Crystal	Symmetry	Method	Result
MoCrK2N4	P1	DFT-r2SCAN	mean Bader atomic volume of potassium 19.9 Å³; mean Bader atomic volume of chromium 8.8 Å³; mean Bader atomic volume of molybdenum 12.3 Å³; mean Bader atomic volume of nitrogen 18.0 Å³
PtSrGe	P2_13	DFT-r2SCAN	mean Bader atomic volume of strontium 20.1 Å³; mean Bader atomic volume of platinum 30.7 Å³; mean Bader atomic volume of germanium 22.0 Å³
Zn2CoLa	R3m	DFT-r2SCAN	mean Bader atomic volume of lanthanum 24.8 Å³; mean Bader atomic volume of cobalt 17.9 Å³; mean Bader atomic volume of zinc 18.3 Å³
Mn3BrCl7	P3m1	r²SCAN+U+rVV10	mean Bader atomic volume of manganese 10.1 Å³; mean Bader atomic volume of bromine 32.1 Å³; mean Bader atomic volume of chlorine 28.9 Å³
Bi5MnPr3	P6_3/mcm	r²SCAN+rVV10	mean Bader atomic volume of praseodymium 22.9 Å³; mean Bader atomic volume of manganese 15.1 Å³; mean Bader atomic volume of bismuth 35.7 Å³
Bi2CoTm6	P-62m	r²SCAN+rVV10	mean Bader atomic volume of thulium 20.3 Å³; mean Bader atomic volume of cobalt 31.1 Å³; mean Bader atomic volume of bismuth 40.1 Å³
Hf(HPO4)2·H2O	P2_1/c	r²SCAN+rVV10	mean Bader atomic volume of hafnium 9.8 Å³; mean Bader atomic volume of hydrogen 1.9 Å³; mean Bader atomic volume of phosphorus 2.7 Å³; mean Bader atomic volume of oxygen 16.3 Å³
Ce3LiS6	Cmc2_1	DFT-r2SCAN	mean Bader atomic volume of lithium 3.9 Å³; mean Bader atomic volume of cerium 19.0 Å³; mean Bader atomic volume of sulfur 29.6 Å³
Ir6MgSi4	P-6m2	DFT-r2SCAN	mean Bader atomic volume of magnesium 6.0 Å³; mean Bader atomic volume of iridium 19.5 Å³; mean Bader atomic volume of silicon 8.7 Å³
AlNi2Lu2	Immm	DFT-r2SCAN	mean Bader atomic volume of lutetium 15.5 Å³; mean Bader atomic volume of nickel 20.9 Å³; mean Bader atomic volume of aluminum 14.5 Å³
Au2PdLiO4	C2/m	DFT-r2SCAN	mean Bader atomic volume of lithium 2.7 Å³; mean Bader atomic volume of palladium 10.9 Å³; mean Bader atomic volume of gold 18.2 Å³; mean Bader atomic volume of oxygen 11.1 Å³
Rh3B	Cmcm	DFT-r2SCAN	mean Bader atomic volume of rhodium 14.0 Å³; mean Bader atomic volume of boron 6.0 Å³
InSbTe3	R3m	r²SCAN+rVV10	mean Bader atomic volume of indium 20.3 Å³; mean Bader atomic volume of antimony 25.6 Å³; mean Bader atomic volume of tellurium 38.2 Å³
BaNi5Si2	Immm	DFT-r2SCAN	mean Bader atomic volume of barium 22.9 Å³; mean Bader atomic volume of nickel 14.3 Å³; mean Bader atomic volume of silicon 12.7 Å³
TiHfSc14	Amm2	DFT-r2SCAN	mean Bader atomic volume of scandium 20.3 Å³; mean Bader atomic volume of hafnium 48.9 Å³; mean Bader atomic volume of titanium 34.6 Å³
Al3Pd2Sc2	C2/m	DFT-r2SCAN	mean Bader atomic volume of scandium 11.9 Å³; mean Bader atomic volume of palladium 29.6 Å³; mean Bader atomic volume of aluminum 13.1 Å³
Sn2LaLi	Cmcm	DFT-r2SCAN	mean Bader atomic volume of lithium 3.4 Å³; mean Bader atomic volume of lanthanum 25.9 Å³; mean Bader atomic volume of tin 35.9 Å³
NbLa2BaN4	Cmcm	DFT-r2SCAN	mean Bader atomic volume of barium 26.6 Å³; mean Bader atomic volume of lanthanum 20.8 Å³; mean Bader atomic volume of niobium 12.3 Å³; mean Bader atomic volume of nitrogen 17.4 Å³
WY2O6	P2/c	DFT-r2SCAN	mean Bader atomic volume of yttrium 12.0 Å³; mean Bader atomic volume of tungsten 9.0 Å³; mean Bader atomic volume of oxygen 13.2 Å³
CoTm2BaO5	Pnma	r²SCAN+U	mean Bader atomic volume of barium 22.2 Å³; mean Bader atomic volume of thulium 11.9 Å³; mean Bader atomic volume of cobalt 9.5 Å³; mean Bader atomic volume of oxygen 12.8 Å³
NaKTe	Pnma	r²SCAN+rVV10	mean Bader atomic volume of potassium 23.8 Å³; mean Bader atomic volume of sodium 10.9 Å³; mean Bader atomic volume of tellurium 64.9 Å³
TaV2S6	P-1	r²SCAN+rVV10	mean Bader atomic volume of tantalum 11.6 Å³; mean Bader atomic volume of vanadium 9.0 Å³; mean Bader atomic volume of sulfur 24.1 Å³
Sn4AuNi	P2_1/c	DFT-r2SCAN	mean Bader atomic volume of nickel 15.7 Å³; mean Bader atomic volume of gold 27.1 Å³; mean Bader atomic volume of tin 24.2 Å³
GaMgSr3	Cmcm	DFT-r2SCAN	mean Bader atomic volume of strontium 27.8 Å³; mean Bader atomic volume of magnesium 47.5 Å³; mean Bader atomic volume of gallium 53.1 Å³
ZnY3S2	Immm	DFT-r2SCAN	mean Bader atomic volume of yttrium 16.1 Å³; mean Bader atomic volume of zinc 31.1 Å³; mean Bader atomic volume of sulfur 27.4 Å³
MgLaCa2N	P4/mmm	r²SCAN+rVV10	mean Bader atomic volume of calcium 16.5 Å³; mean Bader atomic volume of lanthanum 29.6 Å³; mean Bader atomic volume of magnesium 47.5 Å³; mean Bader atomic volume of nitrogen 19.9 Å³
Pt3Co	P4/mmm	DFT-r2SCAN	mean Bader atomic volume of cobalt 9.7 Å³; mean Bader atomic volume of platinum 15.9 Å³
MnCu6Y4S10	P-1	DFT-r2SCAN	mean Bader atomic volume of yttrium 14.5 Å³; mean Bader atomic volume of copper 12.3 Å³; mean Bader atomic volume of manganese 11.3 Å³; mean Bader atomic volume of sulfur 23.2 Å³
Ta4Nb3Ni6	R-3m	DFT-r2SCAN	mean Bader atomic volume of tantalum 15.4 Å³; mean Bader atomic volume of niobium 15.1 Å³; mean Bader atomic volume of nickel 13.1 Å³
Pd2NiTe4	C2/m	DFT-r2SCAN	mean Bader atomic volume of nickel 12.4 Å³; mean Bader atomic volume of palladium 18.1 Å³; mean Bader atomic volume of tellurium 26.8 Å³
Al4NiCa2Si2	I4/mmm	DFT-r2SCAN	mean Bader atomic volume of calcium 14.4 Å³; mean Bader atomic volume of nickel 31.3 Å³; mean Bader atomic volume of aluminum 8.6 Å³; mean Bader atomic volume of silicon 36.4 Å³
AlZn2Ni2	Imma	DFT-r2SCAN	mean Bader atomic volume of nickel 15.0 Å³; mean Bader atomic volume of zinc 14.4 Å³; mean Bader atomic volume of aluminum 7.5 Å³